First-principles data

Within r²SCAN+rVV10, orthorhombic CaMgSe2 (Cmcm, no. 63) is found to have a mean atoms-in-molecules (AIM) charge on Ca of 1.49 e, a mean atoms-in-molecules (AIM) charge on Mg of 1.67 e and a mean atoms-in-molecules (AIM) charge on Se of -1.58 e.